Calculated properties

Task: estimate the r²SCAN result for CsMgPO4 (space group P21/c).
Answer: ΔH_f -2.73 eV atom⁻¹

Q: What does r2SCAN+rVV10 give for (NH4)2S (space group Fm-3m)?
A: The electron band mass is 0.41 m_e.

Q: What does r²SCAN give for YMg2Au2Ga2 (space group R-3m)?
A: The real part of the dielectric function at 633 nm is -0.71 and the ε_2 at 633 nm is 8.1.

Q: What does r²SCAN give for BaNiIn6 (space group P4/mmm)?
A: The mean ε2 over 800–2500 nm (interband only, no Drude term) is 32.